| Compound | Symmetry | Theory | Result |
|---|---|---|---|
| eta-Al2NiTi3O | - | r2SCAN | avg. Bader vol. (Ti) 11.2 Å3; avg. Bader vol. (Ni) 23.8 Å3; avg. Bader vol. (Al) 11.6 Å3; avg. Bader vol. (O) 10.0 Å3 |
| trigonal Al4Ti8CN3 | P-3m1 | r2SCAN | number of 2p electrons per nitrogen atom in filled states 4.1; barycentre of the filled part of the N 2p band referenced to the Fermi energy -5.50 eV |
| orthorhombic GaCo2Tm6 | Immm | r2SCAN | maximum atomic-sphere spin moment excluding 4f moments 0.63 Bohr magnetons |
| Ge2OF5 | C2/m | HSE06 | computed energy gap 5.18 eV |
| monoclinic Sn2PdSc2 | C2/m | r2SCAN | total magnetic moment per atom 0.05 μB/atom |
| trigonal LiKTeI6 | P312 | r2SCAN+rVV10 | energy spacing of the two uppermost valence bands 0.00 eV |
| triclinic C8H11NO3S2 | P-1 | r2SCAN+rVV10 | ratio of bulk to shear moduli (K/G) 1.85; compressional wave velocity 3.55 km s⁻¹; sound velocity vT (shear mode) 1.99 km s⁻¹; Debye sound velocity vD 2.22 km s⁻¹; Debye temperature θD 307 K; κph,min 0.90 W/mK |
| HfNiZn5 | P4/mmm | r2SCAN | computed Eg (with SOC) 0.00 eV |
| hexagonal Rh3LaB2 | P6/mmm | r2SCAN | N(EF) 0.49 per eV per atom |
| La4O3N2 | C2/m | r2SCAN shifted to the HSE06 gap | long-wavelength limit of the optical refractive index n∞ 2.25; high-frequency dielectric constant ε∞ 5.07; refractive index n (λ = 589 nm) 2.36; Δn (long-wavelength limit) 0.051; Δn at 589 nm 0.058; optical absorption edge at 1 μm⁻¹ (direct transitions only) 3.26 eV |
| monoclinic Ca3K2Cl8 | C2/m | r2SCAN+rVV10 | computed lowest direct bandgap 6.17 eV |
| OsCl4F2 | P-1 | r2SCAN+rVV10 | N(EF) 0.35 per eV per atom |
| monoclinic Cu2KFr2Cl6 | C2/m | r2SCAN | mean local plus induced spin moment per Cu atom 0.50 Bohr magnetons |
| trigonal Pb2KRbAs2 | P3m1 | r2SCAN+rVV10 | hole effective mass mh* in the (001) plane 0.64 m_0; hole effective mass along the c axis 0.27 m_0 |
| tetragonal GaCd2CuSe4 | I-42m | r2SCAN+rVV10 | pressure derivative of the band gap 59.2 meV/GPa; computed bandgap volume deformation potential αV -3.66 eV; computed change in the smallest direct energy gap per unit volumetric strain -3.66 eV; K 61.9 GPa |
| hexagonal BaSb | P-62m | r2SCAN+rVV10 | formation enthalpy -1.22 eV atom⁻¹ |